First-principles data

With PBEsol, we obtain for V3B4 [Immm] (+0.8% (001) biaxial strain) an electronic density of states near the Fermi level (within about 0.2 eV) of 0.418 states/eV per atom, a total energy per atom referenced to zero strain of 2.148 meV atom⁻¹ and a direction-averaged in-plane stress σip (positive for tension) of 5.326 GPa. Calculations on Ac2ZnGe [Fm-3m] (on the lattice of Ac2ZnSn) with r2SCAN yield an electronic density of states near the Fermi level (within about 0.2 eV) of 0.852 states/eV per atom, an average Fermi velocity of 4.147 10⁵ m/s, an arithmetic mean of the Voigt and Reuss shear moduli of 17.72 GPa, a VRH-averaged elastic modulus E of 45.21 GPa, a second-order elastic constant C11 of 55.61 GPa and a second-order elastic constant C12 of 22.60 GPa. Calculations on Cd4Sb2O [I4/mmm] with SevenNet-l3i5 (machine-learned potential) (remark: doubtful: it relaxed to a cell whose proportions differ from the given one's by over 8%) yield a V/N of 23.0 Å³ per atom. With PBE+U, we obtain for Zn2SiO4 [I4/mmm] a hole effective mass (harmonic mean over directions) of 1.511 m₀.